Calculated properties

InGaZnO₄ (amorphous, quench rate = 270 K/ps), H atom (of a hydroxyl; nearest O at 0.982 and 1.72 Å; its O has Ga at 1.96 Å (which has 5 O), Ga at 1.99 Å (5 O)) at interstitial H (charge -1; as a hydroxyl; nearest metals Ga at 2.6 Å, Zn at 2.6 Å, Ga at 2.7 Å, Zn at 2.7 Å and In at 3.0 Å)
functional: HSE06 on r2SCAN geometries
remark: such values missed their lab check, which had only other elements; a learned potential made the glass; it may ionize in a larger cell; metals trap two of the electrons, and in HSE06 such forms are almost never as stable as charge +1; includes a lasting rearrangement of the glass
electric quadrupole coupling constant C_Q of the ²H nucleus: 0.238 MHz
asymmetry parameter of the nuclear quadrupole interaction: 0.01